Task: estimate the SevenNet-l3i5 (machine-learned potential) result for the (110) B2 cobalt aluminide surface (12.0 Å film).
Answer: surface energy 1.82 J/m2

Task: estimate the PBE+D3(BJ) result for Sb$_{Mo}$ in TaMoS$_{4}$ in P$\bar{6}$m2, No. 187 (1 in 4) (remark: doubtful).
Answer: density of states within about 0.4 eV of the Fermi level 0.451 states/eV per atom

Task: estimate the DFT-PBEsol result for the (100) surface of η2-AlCu in C2/m (3.9 Å film).
Answer: density of states within about 0.2 eV of the Fermi level 0.479 states/eV per atom

Q: What does DFT (r2SCAN) give for CsRbNi$_{2}$Cl$_{6}$ in P$\bar{6}$m2, No. 187?
A: The net moment is 0.40 μB/atom.